Within HSE, CdMg₃S₄ (P-43m) is found to have a calculated band gap of 3.8 eV.
Within SOGGA, hexagonal hafnium diboride (-1% axial strain in the [1-100] direction) is found to have a density of states within about 0.2 eV of the Fermi level of 0.091 states/eV per atom, an energy relative to the unstrained cell of 1.864 meV/atom and a uniaxial stress, positive in tension of -6.156 GPa.
Au₂CuNiSn₂ (Immm) (at 16 GPa) was studied in r²SCAN, where its calculated band gap equals 0.0 eV.
Bi2Ti4O11 (C2/m) (-1% biaxial strain in the (001) plane) was studied in DD-r2SCANH, where its calculated smallest direct gap equals 4.359 eV.